Computed values

Task: estimate the r²SCAN+rVV10//rev-vdW-DF2 result for the reaction Ru(C6H6)(chd)* + O* → Ru(C6H6)* + cyclo[CH(O)CH2CH2CHCHCH]* on Ru(10-11) (chd: 1,3-cyclohexadiene) (remark: the same calculation in rev-vdW-DF2 missed its lab check; the path may rise further; only an estimate, as no saddle converged).
Answer: activation barrier from the separately adsorbed reactants 1.57 eV

Q: What does rev-vdW-DF2 give for the reaction Ir(MeCp)(chd)* + O* → Ir(cyclo[CH2CHCHCHCHCH])(MeCp)* + OH* on Ir(100) (chd: 1,3-cyclohexadiene) (remark: this method missed its lab check; an adsorbate's ring lies on the surface, and has nearly left its metal; DFT didn't follow the whole path)?
A: The activation barrier from the separately adsorbed reactants is 0.64 eV.

Task: estimate the r²SCAN+rVV10//rev-vdW-DF2 result for the reaction Rh(acac)(cod)* + O* → Rh(acac)* + cyclo[CH(O)CH2CH2CHCHCH2CH2CH]* on Rh(211) precovered with 7.9 O per nm² (1.78 nm² cell, acac: acetylacetonate, cod: 1,5-cyclooctadiene) (remark: the same calculation in rev-vdW-DF2 missed its lab check on clean surfaces' barriers; the surface itself rearranges; the layer rearranges into a higher form than its reference, and a lower one may exist; the barrier may be too high, as the path starts above the reactants' lowest state; the barrier may be too low, as DFT didn't follow the whole path; a lower path may have been missed; DFT didn't follow the whole path; the slab's lower magnetic state isn't used).
Answer: activation barrier from the separately adsorbed reactants 3.12 eV